First-principles data

[DD-RSH-CAM] rutile germanium(IV) oxide (space group P42/mnm), substitutional manganese on the germanium site (MnGe) (remark: less sure for a partly filled d or f shell; the host's gap may be too wide; this method missed its lab check): trap level Et − Ev (+/0) = 0.83 eV, trap depth Ec − Et (+/0) = 4.37 eV, trap level Et − Ev (0/-) = 2.53 eV, trap depth Ec − Et (0/-) = 2.66 eV
[HSE06] c-elemental silicon, monovacancy next to bismuth on a lattice site (VSi–BiSi), charge 0, spin 1/2, about Cs symmetry, nucleus: Si with 3 Si at 2.34 to 2.35 Å and 1 Bi at 2.71 Å, 4.57 Å from the atom with the most spin (remark: the ground state is unsure; may be spin-contaminated; rough, as it's sensitive to the k-mesh; the isotropic part lacks core polarization): smallest-magnitude principal value of the ²⁹Si hyperfine tensor = 27.2 MHz, ²⁹Si hyperfine parameter A2 (principal values ordered by magnitude) = 27.5 MHz, largest-magnitude principal component of A(²⁹Si) = 56.9 MHz
[r2SCAN] wurtzite CdSe (P63mc) with Al on 2.78% of the Cd sites (4.9×10²⁰ cm⁻³), periodic array of neutral dopants, at the undoped r2SCAN+rVV10 lattice, no spin-orbit coupling (remark: not checked against measurements): impurity potential seen by electrons 0.98 eV from EC at a crystal momentum transfer of 0.45 Å⁻¹ (rms matrix element × V_cell) = 64 eV Å³
[r2SCAN ΔSCF on r2SCAN+rVV10 geometries] bare hexagonal La2O3(0001) surface, surface O atom (bonded to 3 La, and to C of the adsorbate; 0.5 Å above the adsorbate-free surface's top heavy atom) beside intact adsorbed acetic acid, surface coverage 0.83 nm⁻² (remark: its lab check passed, but had no case like this; the substrate's O line converged slowly; at best metastable, as a reacted form is lower): O 1s CLS in the initial-state approximation, relative to the substrate peak = 1.17 eV
[r2SCAN+rVV10] an adatom of Si on free-standing monolayer MoSi2N4 (remark: not checked against measurements): binding energy of the free neutral atom to the sheet (positive if bound) = 0.81 eV
[r2SCAN] Co substituting for Cu at the coincidence interface of Al-terminated θ-CuAl2(001) with Ti(0001), areal solute density 1/1.08 nm⁻², commensurate 3:15 surface cells, θ = 15°, ε(Ti) = 0.1%, -3.6% (remark: not checked against measurements; an idealized interface, with no sites tried inside the Ti; the partner has distorted; the host has moments that may be an artifact; the interface was relaxed in a higher electronic state): ΔE_seg for the lowest-energy segregation site, bulk CuAl2 substitutional reference (negative = attractive) = -0.09 eV
[r2SCAN+rVV10] rearranged amorphous SiO2 with free OH groups after adsorption of 2.8 HF/nm², reaction HF(g) → HF(surface, split or whole), 1.45 nm² supercell (remark: not checked against measurements; a rebuilt layer, which a real surface needn't reach; its edge-sharing tetrahedra may be unusually reactive; one patch of a glass that a learned potential made): mean ΔE_rxn from 1.4 nm⁻² up to this coverage = -1.19 eV
[optB86b-vdW on r2SCAN geometries] ditantalum carbide (space group P-3m1), yttrium diffusing by the vacancy mechanism, substitutional on the Ta site, paired with a Ta vacancy, chemical potentials limited by the elemental phases or spontaneous vacancy formation, competing compounds neglected (remark: the same calculation in r2SCAN missed its lab check; diffusion in real samples may be far faster): Q with thermal equilibrium vacancies (Ta-rich limit) = 8.38 eV, Q with thermal equilibrium vacancies (C-rich limit) = 7.38 eV
[r2SCAN+rVV10] hydroxylated m-ZrO2(-111) at a bridging OH coverage of 4.5 nm⁻², Co atom (bonded to 7 C) of intact adsorbed CoCp(CO)2, surface coverage 0.75 nm⁻²: d_min(Co–C) = 1.70 angstrom, maximum bond distance r_max(Co–C) = 2.09 angstrom, vertical distance above the highest heavy atom of the adsorbate-free surface = 2.3 angstrom
[r2SCAN] monoclinic hafnium(IV) oxide (space group P21/c), oxygen-site vacancy next to substitutional barium on the hafnium site (VO–BaHf), O site (3 × Hf, 2.04–2.14 Å), q = -2 (remark: such values missed their lab check): initial-state chemical shift of the oxygen 1s binding energy for one atom 3.1 Å from the centre of the defect, referenced to the perfect lattice = -0.19 eV, initial-state chemical shift of the oxygen 1s binding energy for one atom 3.3 Å from the centre of the defect, referenced to the perfect lattice = -0.31 eV, initial-state ΔEB(O 1s) w.r.t. perfect crystal (avg. of 2 atoms at r = 3.4 Å from defect center, lower-valued of 2 site types at this r) = -0.87 eV, O 1s BE(defective) − BE(pristine), initial state only, single atom, higher-valued of 2 kinds of site at 3.4 Å from the defect centre = -0.30 eV, initial-state chemical shift of the oxygen 1s binding energy for one atom 3.7 Å from the centre of the defect, referenced to the perfect lattice = -0.28 eV, initial-state chemical shift of the oxygen 1s binding energy for one atom 3.8 Å from the centre of the defect, referenced to the perfect lattice = -0.22 eV
[RPBE on rescaled r2SCAN geometries] elemental rhodium (space group Fm-3m), brittle cleavage along a (111) sheet of Te solutes occupying Rh lattice sites, 4.0 Te atoms/nm² (1 per 4 primitive surface cells), charge-neutral supercell, cleaved between atomic layers 2.19 Å apart (remark: the same calculation in r2SCAN missed its lab check): relaxed ΔW_sep per Te atom (bulk-to-surface E_seg, negative if embrittling) = -1.76 eV, relative change in relaxed W_sep vs. the pure crystal = -29.9 %
[r2SCAN molecular dynamics] (100) surface of TiN, initially bare, with 8.4 hydrogen atoms added per square nanometer, recoil ejection of NH3 from the surface, NH3 launched as a whole with 1.492 eV along the outward normal, its N having 1 bond to surface Ti and lying 0.65 Å below the outermost atom, 0.71 nm² surface cell, T = 0 K, single trajectory (remark: may be off, as the trajectory didn't conserve energy well): attractive force drawing NH3 back to the surface after 13.3 fs = 1.08 eV/Å, attractive force drawing NH3 back to the surface after 29.8 fs = 0.74 eV/Å, attractive force drawing NH3 back to the surface after 52.3 fs = 0.35 eV/Å, attractive force drawing NH3 back to the surface after 79.3 fs = 0.15 eV/Å, attractive force drawing NH3 back to the surface after 112.3 fs = 0.06 eV/Å
[PBEsol] β-Si3N4(0001) with 6.0 NH2 and 6.0 NH per nm², band of the scissor of NH2 bonded to Si (one mode per cell) at the reacting site before the step N-H* + N-HfCl3* → (N)2HfCl2* + HCl (earlier: HfCl4 binds at N-H and loses Cl as HCl), 1.5 nm² cell (remark: not checked against measurements): IR intensity per cell with the field normal to the surface = 25 km/mol
[harmonic transition-state theory on r2SCAN+rVV10//rev-vdW-DF2] CH3NHCCH* dissociating to CH3NCCH* + H* on Al/Cu-terminated θ-CuAl2(101) (remark: the same calculation in rev-vdW-DF2 missed its lab check on barriers; the surface itself rearranges): log10 of the forward rate coefficient in s⁻¹ at 200 °C = 0.2, log10 of the forward rate coefficient in s⁻¹ at 300 °C = 2.4, log10 of the forward rate coefficient in s⁻¹ at 400 °C = 3.9, 300 °C reverse rate constant per site at unit coverages, log10(k/s⁻¹) = 1.3, log10 of the reaction probability per incident gas molecule at 300 °C = 0.0
[ωB97X-D3(BJ)] reactant complex of the gas-phase reaction Ru(C2H5)Cp(CO)2 + HOSiH2OSiH2OH → Ru(OSiH2OSiH2OH)Cp(CO)2 + C2H6, singlet; path: proton relay through the neighboring OH; second reactant: a molecular model of a pair of neighbouring silanols; surface modeled: silica: ΔS(298 K, 1 bar) relative to separated reactants = -179.9 J/(mol K), sum of Hirshfeld atomic charges Σq over the fragment from reactant 1 = 0.04 e
[TASK on r2SCAN geometries] heavily germanium-doped AlAs (F-43m, 1.4×10²¹ dopant atoms/cm³ on 6.25% of the arsenic sites), periodic dopants in charge state q = 0, undoped lattice parameters from r2SCAN, w/o SOC (remark: not checked against measurements): change in VBM energy due to doping, with the host atom cores as reference = 0.323 eV, remaining spectral weight at the top of the valence band = 80 %, projection of the VBM state onto Ge = 20 %, ΔE_CBM (doped minus undoped, host cores aligned) = 0.078 eV, band-unfolding weight of the CBM state = 99 %, percentage contribution of germanium to the conduction band minimum (CBM) = 2.5 %
[r2SCAN] indium zinc oxide (amorphous, 1 In per 5 Zn), O atom (bonded to 2 In and 2 Zn; 3.59 Å from the defect) at interstitial H (charge -1; as a hydroxyl; nearest metals Zn at 2.5 Å, Zn at 2.5 Å, Zn at 2.6 Å, Zn at 2.7 Å and In at 2.9 Å) (remark: not checked against measurements; a learned potential made the glass; it may ionize in a larger cell; metals trap two of the electrons, and in HSE06 such forms are almost never as stable as charge +1; includes a lasting rearrangement of the glass; without the cell's charged background, about 0.2 eV higher per unit of positive charge; with the core hole its sign may differ): O 1s binding energy shift in the initial-state approximation, relative to the O mean in the pristine film = 0.57 eV, O 1s binding energy shift without final-state effects, relative to the same atom in the absence of the defect = -0.08 eV
[RPBE//rev-vdW-DF2] AlH(CH3) adsorbed on (110)-oriented, Al/Rh-terminated RhAl after prior adsorption of 5.9 Cl atoms per nm², supercell area of 1.01 nm² (remark: the same calculation in rev-vdW-DF2 missed its lab check on clean surfaces): E_form (ref. Al(s), CH4(g)) = -0.79 eV
[r2SCAN-D4/SMD//B3LYP-D4] the aqueous cleavage of the Si-O bond of Si(CH2OH)(OH)2-OSiH3 (a cluster model of a low-k film or a silane's monolayer) by water (helped by H3PO4), 3 further explicit waters, etchant at 1 mol/L, an alternative to the lowest path found, associative path (remark: this method missed its lab check; a structure keeps a stray imaginary mode): largest free energy barrier at 25 °C measured from the reactants or any preceding minimum = 74.6 kJ/mol
[r2SCAN+rVV10] Zn_1 on Cu(100): place-exchange energy with a surface atom = 0.257 eV
[DD-RSH-CAM] hexagonal cadmium(II) selenide, substitutional palladium on the cadmium site (PdCd) (remark: unreliable, as a larger cell changes the relaxation energy greatly): Franck–Condon shift for hole capture at charge -1 = 0.25 eV, average phonon energy ⟨ħω⟩ for hole trapping at a defect of charge -1 = 20 meV
[PBEsol + Landauer transport] Sn at the Σ9 (114)[1-10] symmetric tilt grain boundary in fcc Ir, substituting for Ir, 3.19 solute atoms per nm² (remark: the same calculation in r2SCAN missed its lab check on pure metals' clean boundaries; a lower structure may exist; may not be converged): added area-specific resistance vs. the undoped boundary = 0.055 fΩ m², specific resistance = 0.598 fΩ m², average electron reflection coefficient = 55.3 %, conductance per area from the Landauer formula = 0.9235 ×10¹⁵ S/m²
[r2SCAN] amorphous In-Ga oxide (In:Ga = 3:1), 12 non-hydroxyl O atoms (those within 4 Å of the defect) at interstitial H (charge -1; as a hydroxyl; nearest metals In at 2.3 Å, In at 2.4 Å, In at 2.7 Å, In at 2.9 Å and In at 2.9 Å) (remark: not checked against measurements; a learned potential made the glass; metals trap two of the electrons, and in HSE06 such forms are almost never as stable as charge +1; without the cell's charged background, about 0.2 eV higher per unit of positive charge): mean O 1s binding energy shift in the initial-state approximation, relative to the same atoms without the defect = -0.17 eV
[rev-vdW-DF2] bare TiC(100), ordered monolayer of the thiol C6H6S (R-SH → RS* + ½ H2, R = phenyl), 4.29 molecules per nm², 2 per cell (remark: this kind of calculation missed its lab check; such tilts were far too large): average tail tilt angle from the surface normal = 36 °